Simulation summary

At the PBEsol level, Cs2MgBr4 (space group I4/mmm) shows a shear modulus (Hill average) of 7.55 GPa, a Young's modulus (Hill average) of 19.78 GPa, an elastic constant C11 of 33.76 GPa, an elastic constant C12 of 8.48 GPa, an elastic constant C13 of 9.64 GPa and an elastic constant C33 of 32.83 GPa. According to PET-OMat-S+D3(BJ) (machine-learned potential), ordered Mg0.4Hg0.2Zn0.4Se (space group R3m) has a shear modulus (Hill average) of 17.05 GPa, a Young's modulus (Hill average) of 46.21 GPa, an elastic constant C11 of 80.02 GPa, an elastic constant C12 of 39.00 GPa, an elastic constant C13 of 37.02 GPa and an elastic constant C33 of 91.98 GPa. According to HISS, Cs2ZnGeCl6 (space group Fm-3m) has a shear modulus (Hill average) of 16.63 GPa, a Young's modulus (Hill average) of 43.16 GPa, a Poisson's ratio (Hill average) of 0.298, a longitudinal speed of sound in a polycrystal of 3.916 km/s, a transverse speed of sound in a polycrystal of 2.102 km/s and an elastic Debye temperature of 232.4 K. At the SevenNet-l3i5 (machine-learned potential) level, LaPdAg2 (space group R3m) shows a shear modulus (Hill average) of 17.17 GPa, a Young's modulus (Hill average) of 47.90 GPa, an elastic constant C11 of 121.2 GPa, an elastic constant C12 of 72.97 GPa, an elastic constant C13 of 58.86 GPa and an elastic constant C33 of 82.48 GPa. At the PET-OMAD-S (machine-learned potential) level, CdInBiTe (space group R3m) shows a shear modulus (Hill average) of 14.23 GPa, a Young's modulus (Hill average) of 37.53 GPa, an elastic constant C11 of 56.98 GPa, an elastic constant C12 of 25.24 GPa, an elastic constant C13 of 20.68 GPa and an elastic constant C33 of 62.34 GPa. According to MACE-MPA-0 (machine-learned potential), BaNbNiAs2 (space group I-4m2) has a shear modulus (Hill average) of 33.45 GPa, a Young's modulus (Hill average) of 88.39 GPa, an elastic constant C11 of 121.4 GPa, an elastic constant C12 of 55.80 GPa, an elastic constant C13 of 64.62 GPa and an elastic constant C33 of 129.9 GPa. According to MACE-MPA-0 (machine-learned potential), CrGeF6 (space group R-3) has a shear modulus (Hill average) of 21.86 GPa, a Young's modulus (Hill average) of 49.57 GPa, a Poisson's ratio (Hill average) of 0.134, a longitudinal speed of sound in a polycrystal of 3.955 km/s, a transverse speed of sound in a polycrystal of 2.571 km/s and an elastic Debye temperature of 340.5 K. According to SevenNet-0 (machine-learned potential), MoCu4Al3 (space group P4/mmm) has a shear modulus (Hill average) of 35.82 GPa, a Young's modulus (Hill average) of 99.17 GPa, an elastic constant C11 of 191.0 GPa, an elastic constant C12 of 116.9 GPa, an elastic constant C13 of 127.8 GPa and an elastic constant C33 of 160.5 GPa. At the PBEsol level, Hg3MgSe4 (space group R3m) shows a shear modulus (Hill average) of 14.14 GPa, a Young's modulus (Hill average) of 38.76 GPa, an elastic constant C11 of 75.52 GPa, an elastic constant C12 of 41.77 GPa, an elastic constant C13 of 35.15 GPa and an elastic constant C33 of 75.36 GPa. At the PET-MAD-S 1.6 (machine-learned potential) level, HfLi2 (space group P6/mmm) shows a shear modulus (Hill average) of 25.26 GPa, a Young's modulus (Hill average) of 65.01 GPa, an elastic constant C11 of 74.11 GPa, an elastic constant C12 of 38.03 GPa, an elastic constant C13 of 28.83 GPa and an elastic constant C33 of 124.4 GPa. According to Stillinger-Weber (force field), Hg3STe2 (space group Cc) has a shear modulus (Hill average) of 16.30 GPa, a Young's modulus (Hill average) of 44.01 GPa, a highest zone-centre vibration of the computed cell of 331.0 cm⁻¹, a Poisson's ratio (Hill average) of 0.350, a longitudinal speed of sound in a polycrystal of 2.959 km/s and a transverse speed of sound in a polycrystal of 1.422 km/s. At the MACE-MPA-0 (machine-learned potential) level, TaPd2In (space group P4/mmm) shows a shear modulus (Hill average) of 48.48 GPa, a Young's modulus (Hill average) of 130.5 GPa, an elastic constant C11 of 212.8 GPa, an elastic constant C12 of 101.6 GPa, an elastic constant C13 of 115.7 GPa and an elastic constant C33 of 179.3 GPa. As measured, Ge (Fd-3m) has a shear modulus of 54.5 GPa (isotropic aggregate from single-crystal data), a Young's modulus of 132 GPa and a longitudinal speed of sound of 5.41 km/s. As measured, Ge (cubic, Fd-3m) has a Poisson's ratio of 0.278. As measured, Ge (diamond, Fd-3m) has a Knoop hardness of 7.85 GPa (298 K). According to r2SCAN, germanium (space group Cmcm) has a shear modulus (Hill average) of 41.85 GPa, a Young's modulus (Hill average) of 101.9 GPa, a Poisson's ratio (Hill average) of 0.217, a Vickers hardness (empirical estimate) of 6.320 GPa and a longitudinal speed of sound in a polycrystal of 4.864 km/s. At the rVV10 level, InGeCrF6 (space group P3) shows a shear modulus (Hill average) of 12.33 GPa, a Young's modulus (Hill average) of 31.08 GPa, an elastic constant C11 of 63.07 GPa, an elastic constant C12 of 32.54 GPa, an elastic constant C13 of 14.10 GPa and an elastic constant C33 of 14.24 GPa. According to MACE-MPA-0 (machine-learned potential), Ba2AlTaO6 (space group P4/mmm) has a shear modulus (Hill average) of 96.42 GPa, a Young's modulus (Hill average) of 237.7 GPa, a Poisson's ratio (Hill average) of 0.233, a longitudinal speed of sound in a polycrystal of 6.209 km/s, a transverse speed of sound in a polycrystal of 3.666 km/s and an elastic Debye temperature of 509.2 K. According to PET-OMAD-S (machine-learned potential), InAl2P2Sb (space group P3m1) has a shear modulus (Hill average) of 27.00 GPa, a Young's modulus (Hill average) of 71.05 GPa, an elastic constant C11 of 98.14 GPa, an elastic constant C12 of 48.02 GPa, an elastic constant C13 of 39.13 GPa and an elastic constant C33 of 131.7 GPa.